DFT results

With r²SCAN+rVV10, we obtain for Rb2PdSb2 [Cmcm] (spin-paired calculation) a volume per atom of 35 Å3/atom.
Calculations on MnHf(BO3)2 [C2] with r²SCAN+U yield a computed Eg^dir of 3.58 eV.